Bi₄NiS₇ (space group C2/m, no. 12) by hybrid DFT (HSE06) → calculated minimum direct energy gap 1.81 eV
ScPd8Bi2 (space group C2/m) by DFT (r2SCAN) → interband contribution to ε_2 at 3 eV 15, interband contribution to ε_2 at 5 eV 7.1
ZnPtAsO₆ (space group P3̄1c, no. 163) by DFT (r2SCAN) → minimum arsenic–oxygen bond distance d_min 1.84 Å, minimum platinum–oxygen bond distance d_min 1.97 Å, minimum zinc–oxygen bond distance d_min 2.12 Å
Ta₁₄NbAl (space group Cmmm, no. 65) by DFT (r2SCAN) → colour parameter L* 77, color coordinate a* 6, b* coordinate in CIELAB colour space 8, C* 10
ScZr₂C₂ (space group Immm, no. 71) by DFT (r2SCAN) → colour parameter L* 68, color coordinate a* 0.00, b* coordinate in CIELAB colour space 2, C* 2
LaYNi₂Si₄ (space group Amm2, no. 38) by DFT (r2SCAN) → elastic modulus c44 84.8 GPa, elastic modulus c55 92.0 GPa, elastic modulus c66 67.2 GPa
GdAg3Cl6 (space group C2) by r2SCAN+rVV10 shifted to the HSE06 gap → direct absorption edge (α = 1 μm⁻¹) 3.97 eV, calculated energy difference ΔE (absorption onset minus band gap) 0.17 eV, direct absorption edge (α = 10 μm⁻¹) 5.51 eV, direct-transition absorption coefficient α(589 nm) 0.00 per μm, maximum theoretical PV efficiency for a 0.5-micrometer-thick absorber (direct absorption only) 0.0 %
SrTi₂F₁₀ (space group C2/c, no. 15) by DFT (r2SCAN) → m_h* at 2° from [101̄] 11 m_e, m_h* along b 31 m_e